Calculated properties

CrV2O6 [P-1] by r2SCAN+U -> field gradient Vzz (Cr) 3.27 ×10²¹ V/m², field gradient's asymmetry (Cr) 0.74, quadrupole coupling size (Cr) 11.8 MHz
LaAu2Ge [P63/mmc] by r²SCAN -> field gradient Vzz (Au) 3.06 ×10²¹ V/m², field gradient's asymmetry (Au) 0.00
BaAu2 [I41/amd] by r²SCAN -> field gradient Vzz (Au) 32.6 ×10²¹ V/m², field gradient's asymmetry (Au) 0.43
Mg4Au2In5 [P2/m] by r²SCAN -> field gradient Vzz (Au) 16.6 ×10²¹ V/m², field gradient's asymmetry (Au) 0.53, quadrupole coupling size (Au) 219 MHz, highest NQR line (Au) 115 MHz
Mg6IrPt5 [P2/m] by r²SCAN -> field gradient Vzz (Ir) 15.6 ×10²¹ V/m², field gradient's asymmetry (Ir) 0.23, quadrupole coupling size (Ir) 307 MHz, highest NQR line (Ir) 155 MHz
HfCuAu2 [Pmmn] by r²SCAN -> field gradient Vzz (Au) 9.33 ×10²¹ V/m², field gradient's asymmetry (Au) 0.16, quadrupole coupling size (Au) 123 MHz, highest NQR line (Au) 61.9 MHz
La2RhAu [Amm2] by r²SCAN -> field gradient Vzz (Au) -12.8 ×10²¹ V/m², field gradient's asymmetry (Au) 0.80, quadrupole coupling size (Au) 169 MHz, highest NQR line (Au) 93.3 MHz
Sc3IrB7 [Cmcm] by r²SCAN -> field gradient Vzz (Ir) 2.80 ×10²¹ V/m², field gradient's asymmetry (Ir) 0.64, quadrupole coupling size (Ir) 55.2 MHz, highest NQR line (Ir) 29.4 MHz
CaIrF6 [R-3] by r²SCAN -> field gradient Vzz (Ir) 46.0 ×10²¹ V/m², field gradient's asymmetry (Ir) 0.00
Sr2Ir2Ga2B [C2/m] by r²SCAN -> field gradient Vzz (Ir) 9.10 ×10²¹ V/m², field gradient's asymmetry (Ir) 0.38
Na2AuSbCl6 [P1] by r2SCAN+rVV10 -> field gradient Vzz (Au) -36.4 ×10²¹ V/m², field gradient's asymmetry (Au) 0.29, quadrupole coupling size (Au) 481 MHz, highest NQR line (Au) 244 MHz
WFeRhIr [I-4m2] by r²SCAN -> field gradient Vzz (Ir) 1.01 ×10²¹ V/m², field gradient's asymmetry (Ir) 0.00, quadrupole coupling size (Ir) 20.0 MHz, highest NQR line (Ir) 9.98 MHz
Sc2Ir3Si [P63/mmc] by r²SCAN -> field gradient Vzz (Ir) -26.3 ×10²¹ V/m², field gradient's asymmetry (Ir) 0.79
EuHgPb [P63mc] by r²SCAN -> field gradient Vzz (Hg) 8.25 ×10²¹ V/m², field gradient's asymmetry (Hg) 0.03
Ni2PtGe [P4/mmm] by r²SCAN -> field gradient Vzz (Pt) -23.6 ×10²¹ V/m², field gradient's asymmetry (Pt) 0.00
HfRhPtGa [I-4m2] by r²SCAN -> field gradient Vzz (Hf) -7.04 ×10²¹ V/m², quadrupole coupling size (Hf) 573 MHz, highest NQR line (Hf) 123 MHz
AuS2Br2 [P-1] by r2SCAN+rVV10 -> field gradient Vzz (Au) -9.09 ×10²¹ V/m², field gradient's asymmetry (Au) 0.53, quadrupole coupling size (Au) 120 MHz, highest NQR line (Au) 62.9 MHz
Zr4PtCu [Cmmm] by r²SCAN -> field gradient Vzz (Pt) -9.25 ×10²¹ V/m², field gradient's asymmetry (Pt) 0.32
C14H14Cl2HgN2O [P-1] by r2SCAN+rVV10 -> field gradient Vzz (Hg) -31.9 ×10²¹ V/m², field gradient's asymmetry (Hg) 0.72, quadrupole coupling size (Hg) 298 MHz, highest NQR line (Hg) 161 MHz
MgHgSi2P4 [I-4] by r²SCAN -> field gradient Vzz (Hg) 11.7 ×10²¹ V/m², field gradient's asymmetry (Hg) 0.00
MnAuAl2 [P4/mmm] by r²SCAN -> field gradient Vzz (Au) 13.1 ×10²¹ V/m², field gradient's asymmetry (Au) 0.00
AuH3SBr3 [Pc] by r2SCAN+rVV10 -> field gradient Vzz (Au) -16.5 ×10²¹ V/m², field gradient's asymmetry (Au) 0.02, quadrupole coupling size (Au) 219 MHz, highest NQR line (Au) 109 MHz
NaAgHgBr4 [Imma] by r2SCAN+rVV10 -> field gradient Vzz (Hg) -2.93 ×10²¹ V/m², field gradient's asymmetry (Hg) 0.27, quadrupole coupling size (Hg) 27.4 MHz, highest NQR line (Hg) 13.9 MHz
SrCoIrGe2 [I-4m2] by r²SCAN -> field gradient Vzz (Ir) 2.86 ×10²¹ V/m², field gradient's asymmetry (Ir) 0.30, quadrupole coupling size (Ir) 56.5 MHz, highest NQR line (Ir) 28.7 MHz